At the DFT (r2SCAN) level, hexagonal PrRu3B2 [P6/mmm, hexagonal] shows a ⟨V_Bader⟩(Pr) of 17.4 Å³, a ⟨V_Bader⟩(Ru) of 15.7 Å³ and a ⟨V_Bader⟩(B) of 8.2 Å³.
According to DFT (r2SCAN), triclinic CuSnF6 [P-1, triclinic] has an incompressibility of 28 GPa.
At the DFT (r2SCAN) level, triclinic Sc3WMn8 [P1, triclinic] shows a stiffness matrix element C24 of -4.5 GPa, a stiffness matrix element C25 of -2.8 GPa, a stiffness matrix element C26 of -3.0 GPa, a stiffness matrix element C34 of 2.5 GPa, a stiffness matrix element C35 of 3.8 GPa and a stiffness matrix element C36 of 2.1 GPa.
At the r2SCAN+rVV10 level, orthorhombic C4H24B2MgN4 [P2_12_12, orthorhombic] shows an effective mass of electrons of 1.10 m0.